Calculated properties

* gaseous InO, name: indium monoxide: ωB97M-V//ωB97X-D3(BJ) O 2p share of the extra electron's orbital in the relaxed anion 62 %, In 5s share of the extra electron's orbital in the relaxed anion 16 %, In 5p share of the extra electron's orbital in the relaxed anion 13 %, share of the extra electron's orbital in the relaxed anion that lies outside the free atoms' occupied shells 8 %, root-mean-square radius of the extra electron's orbital in the relaxed anion 2.0 Å
* gaseous MnOF2, name: difluorooxomanganese: ωB97M-V//ωB97X-D3(BJ) O 2p share of the extra electron's orbital in the relaxed anion 41 %, Mn 3d share of the extra electron's orbital in the relaxed anion 37 %, F 2p share of the extra electron's orbital in the relaxed anion 11 %, Mn 4s share of the extra electron's orbital in the relaxed anion 8 %, root-mean-square radius of the extra electron's orbital in the relaxed anion 1.4 Å
* gaseous GaO2, name: gallium dioxide: ωB97M-V//ωB97X-D3(BJ) O 2p share of the extra electron's orbital in the relaxed anion 95 %, root-mean-square radius of the extra electron's orbital in the relaxed anion 1.6 Å
* gaseous SO3, name: sulfur trioxide: ωB97M-V//ωB97X-D3(BJ) O 2p share of the extra electron's orbital in the relaxed anion 54 %, S 3p share of the extra electron's orbital in the relaxed anion 19 %, S 3s share of the extra electron's orbital in the relaxed anion 16 %, share of the extra electron's orbital in the relaxed anion that lies outside the free atoms' occupied shells 11 %, root-mean-square radius of the extra electron's orbital in the relaxed anion 1.6 Å
* gaseous AlOF2, name: difluorooxoaluminium: ωB97M-V//ωB97X-D3(BJ) O 2p share of the extra electron's orbital in the relaxed anion 90 %, Al 3p share of the extra electron's orbital in the relaxed anion 6 %, root-mean-square radius of the extra electron's orbital in the relaxed anion 1.1 Å
* gaseous AsO2I, name: iododioxoarsenic: ωB97M-V//ωB97X-D3(BJ) O 2p share of the extra electron's orbital in the relaxed anion 39 %, I 5p share of the extra electron's orbital in the relaxed anion 25 %, As 4s share of the extra electron's orbital in the relaxed anion 17 %, As 4p share of the extra electron's orbital in the relaxed anion 14 %, share of the extra electron's orbital in the relaxed anion that lies outside the free atoms' occupied shells 5 %, root-mean-square radius of the extra electron's orbital in the relaxed anion 2.1 Å
* gaseous GaO(OH), name: hydroxooxogallium: ωB97M-V//ωB97X-D3(BJ) O 2p share of the extra electron's orbital in the relaxed anion 48 %, Ga 4s share of the extra electron's orbital in the relaxed anion 27 %, Ga 4p share of the extra electron's orbital in the relaxed anion 13 %, share of the extra electron's orbital in the relaxed anion that lies outside the free atoms' occupied shells 8 %, root-mean-square radius of the extra electron's orbital in the relaxed anion 1.9 Å
* gaseous AlOCl2, name: dichlorooxoaluminium: ωB97M-V//ωB97X-D3(BJ) O 2p share of the extra electron's orbital in the relaxed anion 89 %, Al 3p share of the extra electron's orbital in the relaxed anion 5 %, root-mean-square radius of the extra electron's orbital in the relaxed anion 1.2 Å
* gaseous PtO3, name: platinum trioxide: ωB97M-V//ωB97X-D3(BJ) O 2p share of the extra electron's orbital in the relaxed anion 74 %, Pt 5d share of the extra electron's orbital in the relaxed anion 24 %, root-mean-square radius of the extra electron's orbital in the relaxed anion 1.6 Å
* gaseous Ge(OMe)3, name: trimethoxogermanium: ωB97M-V//ωB97X-D3(BJ) O 2p share of the extra electron's orbital in the relaxed anion 33 %, Ge 4p share of the extra electron's orbital in the relaxed anion 30 %, Ge 4s share of the extra electron's orbital in the relaxed anion 26 %, C 2p share of the extra electron's orbital in the relaxed anion 5 %, root-mean-square radius of the extra electron's orbital in the relaxed anion 1.9 Å